DFT results

scandium tantalum carbide Sc$_{3}$TaC$_{3}$ in I4$_{1}$32, no. 214 | r2SCAN+rVV10 | computed band gap: 0.00 eV
Hf-Zr-Fe-Co compound Hf$_{2}$Zr$_{4}$Fe$_{9}$Co$_{3}$ in P$\bar{3}$m1, no. 164 | DFT-r2SCAN | mean energy of a set of vacancies: 2.45 eV
tungsten germanide WGe in P2$_{1}$3, no. 198, (100) facet | DFT-r2SCAN | surface energy: 1.80 J/m2
Sr$_{10}$As$_{2}$Se$_{7}$ in C2/m, no. 12 | DFT-r2SCAN | volume: 32.0 Å³/atom
ScTaB4 in P6/mmm, no spin | DFT-r2SCAN | energy of formation: -0.94 eV/atom
GdAl$_{23}$TiSi$_{5}$O$_{48}$(001) in Pm, no. 6 | DFT-r2SCAN (remark: may be polar) | surface energy: 1.13 J/m2
Pt$_{14}$PTe$_{13}$ in R3, no. 146 | DFT-r2SCAN | volume: 23.5 Å³/atom
Mg$_{4}$InSbTe$_{4}$ in Imm2, no. 44, carriers: holes | HSE06 with spin-orbit coupling where it matters, at 300 K | density-of-states mass of the holes in HSE06: 0.94 mₑ
rhodium iridium phosphide RhIrP in P4$_{2}$/mmc, no. 131, (210) facet | DFT-r2SCAN | surface energy: 2.16 J/m2
CsNb16Si4Te16 in P4/m | r2SCAN+rVV10 | shear modulus: 14 GPa | Young's modulus: 35 GPa
manganese nickel zinc nitride MnNi$_{8}$Zn$_{3}$N$_{3}$ in Pmmm, no. 47, pair: Mn Ni | PET-OMATPES, in a cluster expansion on structures that the potential relaxed and DFT didn't | share of antisites at 1000 K by a learned potential's cluster expansion: 88.9 % | ordering energy by a learned potential's cluster expansion: 1 meV per atom
Pd-Ag-Tl compound Pd$_{12}$Ag$_{6}$Tl in R$\bar{3}$, no. 148, (21$\bar{3}$1) facet | DFT-r2SCAN | surface energy: 1.38 J/m2